Simulation summary

When YSn2 in I41/amd is calculated with GGA-PBEsol, the cell volume per atom is 25.3 A^3/atom.
When K₂MnAuAs in P4/nmm is calculated with r2SCAN+rVV10, the cell volume per atom is 26.2 A^3/atom.